[r²SCAN+rVV10] BiAsS3 (Pnma), (001) surface, 19.5 Å film: electron affinity χ = 4.51 eV
[WC] α-cesium perrhenate, (001) face, 14.7 Å slab: electron affinity χ = 3.21 eV
[rev-vdW-DF2] orthorhombic Li₂O (lithium oxide) (Pnma, no. 62), (001) face, 11.7 Å slab: electron affinity χ = 1.51 eV
[r2SCAN] SiS (Cmc21), sheet, 1 layer: electron affinity χ = 4.66 eV
[HSE06] LaSeO3F (P21/m), (001) surface, 6.7 Å film: electron affinity χ = 0.89 eV
[HSE06+D3] monoclinic Bi₂Sb₂S₃Te₃ (P2/m, no. 10), freestanding sheet, thickness of 3 layers: electron affinity χ = 4.80 eV
[LDA] In2S3 (P21/m), (100) surface, 12.4 Å film: electron affinity χ = 5.83 eV
[r2SCAN] tetragonal Rb₂AgAuH₆ (I4/mmm, no. 139), (100) face, 11.7 Å slab: electron affinity χ = 2.03 eV
[PBEsol] orthorhombic Ba₅P₄ (Cmce, no. 64), (001) face, 12.5 Å slab: electron affinity χ = 1.33 eV
[LDA] monoclinic Hf₃Zr₂S₅Se₅ (Cm, no. 8), freestanding sheet, 1-layer: electron affinity χ = 5.33 eV
[r2SCAN] MgSc2MnO6 (R-3), (11-20) surface, 7.9 Å film: electron affinity χ = 4.40 eV
[HSE06] Ga6PAs5 (C2), (100) surface, 6.0 Å film: electron affinity χ = 4.62 eV